Simulation summary

the reaction BH3* → BH2* + H* on Ir(111) precovered with 2.5 Me-amd per nm², 1.61 nm² cell, Me-amd: N,N'-dimethylacetamidinate | rev-vdW-DF2 (remark: this method missed its lab check on clean surfaces' barriers; no saddle was found on the path; the clean surface's cell may differ in width; the clean surface's value is doubtful; further bonds break past the saddle; the top lies below the separated reactants or products) | peak energy shift ΔE_peak vs. the clean surface (proposed path, gas-referenced energies) 0.14 eV
reaction AlH(CH3)2* → AlH(CH3)* + CH3* on Al-terminated γ-TiAl(110) precovered with 7.3 I per nm², supercell area of 1.37 nm² | rev-vdW-DF2 (remark: this method missed its lab check on clean surfaces' barriers; the layer has a lower arrangement that the search missed; the barrier may be too high, as the path starts above the reactants' lowest state; the surface itself rearranges; counts from the reactant's rearranged layer; the top may be too high, as its layer is in a higher form than the reactant's; the search may have missed a lower arrangement of the layer; may include a further rebuilding of the surface; no saddle was found on the path; it binds differently on the clean surface; the clean surface's value is doubtful) | peak energy shift ΔE_peak vs. the clean surface (proposed path, gas-referenced energies) 1.45 eV
cleavage of RuCl4* into RuCl3* and Cl* on CsCl-structured RuSi(110) with Ru/Si termination and 14.4 preadsorbed Si per nm², supercell area of 0.97 nm² | optB88-vdW//rev-vdW-DF2 (remark: the same calculation in rev-vdW-DF2 missed its lab check on clean surfaces' barriers; no saddle was found on the path; further bonds break past the saddle; it binds differently on the clean surface) | peak energy shift ΔE_peak vs. the clean surface (proposed path, gas-referenced energies) 2.61 eV